{"compound": "α-cristobalite SiO₂ cut along the (101) plane and hydroxylated to 4.9 Q³ Si–OH groups per nm²", "system": "etch step (*O)3Si(CF3) + HF(g) → (*O)2SiF(CF3) + *OH (HF breaking the Si-O back bond), supercell cross-section 1.63 nm²", "method": "HSE06-D3(BJ)//r2SCAN+rVV10 with a ωB97M-V cluster correction", "remark": "not checked against measurements", "energy of adsorption before reaction (negative = favourable) [eV]": -0.48, "E_rxn (product minus isolated reactants) [eV]": -0.32}
{"compound": "H-covered Si(001)-2×1, strained by −3.0% in its plane", "system": "reaction SiCl2(g) + H* → SiHCl2* (insertion in a surface bond) at a surface Si atom, 2.22 nm² cell", "method": "HSE06-D3(BJ)//r2SCAN+rVV10", "remark": "not checked against measurements", "ΔE_ads before reaction (negative if bound) [eV]": -0.86, "energy change on going from the separated reactants to the product [eV]": -2.15}